* substitutional nitrogen impurity (N_O) in an amorphous oxide of Ga and Zn in the atomic ratio 5:1, mean over sites, Fermi level at the conduction band minimum, against ½N2 and ½O2: HSE06 (remark: a learned potential made the glass; not checked against measurements, and a related check on crystals missed) E_f (q = +1) 6.22 eV, E_f (q = -1) 3.10 eV
* CH2CHCH2 adsorbed on Al-terminated NiAl(100): optB88-vdW//rev-vdW-DF2 (remark: the same calculation in rev-vdW-DF2 missed its lab check) energy of formation from CH4(g) and H2(g) 1.21 eV
* H interstitial near the Ge(001) interface with HfO2, 0.2 Å into the amorphous HfO2 from interface 1, the upper (001) face of Ge against HfO2, bonded to 1 O at charge +1, bonded to 1 O at charge -1, Fermi level at the VBM of Ge, against H2 molecules: r2SCAN (remark: one site in one model; includes a wider rearrangement of the stack; not converged with the cell's size; not checked against measurements) E_f (q = +1) -0.96 eV
* extra oxygen atom in an interstitial position near the boundary between Al2O3 (amorphous) and In2O3(001) (bixbyite), 2.7 Å into the amorphous Al2O3 from interface 2, bonded to 1 Al + 1 In + 1 O at charge +2, bonded to 2 Al + 2 In at charge -2, Fermi level at the VBM of bixbyite In2O3, against O2 molecules: r2SCAN (remark: one site in one model; its depth differs with its charge; not checked against measurements) E_f (q = +1) 0.27 eV